1. GaAl3N3As (space group P3m1): N12 lowest ω$_{opt}$(Γ) (< 0 if imaginary) 54.70 cm^-1
2. LaAg5 (space group F-43m): PBEsol+D3(BJ) (remark: doubtful: it includes the strain energy of another functional's geometry) formation enthalpy -0.14 eV/atom